DFT results

Al2GaP3 in R3, rhombohedral by GFN1-xTB (tight binding) => mean atomic volume 22 A^3/atom
BaSi3In in Fmm2 by PBEsol => mean atomic volume 22 A^3/atom
Y2Cu2Sn in Cmmm, orthorhombic by LDA => mean atomic volume 20 A^3/atom
Au2HPS4 in P1, +3% biaxial strain in the (001) plane by PBEsol => mean atomic volume 23 A^3/atom
LiZn2GaAl in F222, orthorhombic by optPBE-vdW => mean atomic volume 18 A^3/atom
CaBiS2Cl in C2/m, monoclinic by WC => mean atomic volume 26 A^3/atom
HfZr4S3Se7 in P3m1, trigonal by PET-OMat-S+D3(BJ) (machine-learned potential) => mean atomic volume 24 A^3/atom
SbNS2F6 in C2/m, monoclinic by rVV10 => mean atomic volume 16 A^3/atom
MgSc3Ag2 in P4/mmm by PBEsol => mean atomic volume 20 A^3/atom
La2PdPtIn2Ga4 in C222 by MS-PBEl => mean atomic volume 21 A^3/atom
VPd in Pmma, orthorhombic, under uniaxial strain of +1.5% in the [100] direction by HSE06 => mean atomic volume 14 A^3/atom
MgCd4O5 in I-4, -2.25% uniaxial strain along [001] by PBEsol0+SOC => mean atomic volume 15 A^3/atom